Formula; Symmetry; System; Theory; Remark; Result
CaPt2GeSi; P4/nmm, #129; -; vdW-DF3-opt2; -; density of states within about 0.2 eV of the Fermi level 0.456 states/eV per atom
RhPd; P3m1, #156; -; r2SCAN+SOC; -; "density of states within about 0.2 eV of the Fermi level 1.646 states/eV per atom; mean Fermi velocity 2.758 10⁵ m/s"
Ag4Al5(010) surface; P-1, #2; thickness t = 8.5 Å; HSEsol; -; density of states within about 0.2 eV of the Fermi level 0.224 states/eV per atom
Ti2RhNiSb2; R3m, #160; -; DFT (PBEsol); -; "density of states within about 0.2 eV of the Fermi level 0.904 states/eV per atom; shear modulus (Hill average) 58.98 GPa; Young's modulus (Hill average) 156.0 GPa; elastic constant C11 219.2 GPa; elastic constant C12 107.1 GPa; elastic constant C13 109.9 GPa"
Se(111) surface; Pm-3m, #221; thickness t = 12.9 Å; WC; doubtful; density of states within about 0.2 eV of the Fermi level 0.431 states/eV per atom
TaAu2Cu; P4/mmm, #123; -; hybrid DFT (HSE06); -; "density of states within about 0.2 eV of the Fermi level 0.414 states/eV per atom; mean Fermi velocity 7.806 10⁵ m/s"
Ti2ZnN; -; (10-10) film, about 13 Å thick; DFT (PBEsol); -; density of states within about 0.2 eV of the Fermi level 0.680 states/eV per atom
Sc4Au2AgGa; R-3m; (11-20) surface, 9.5 Å film; DFT (PBEsol); -; density of states within about 0.2 eV of the Fermi level 0.794 states/eV per atom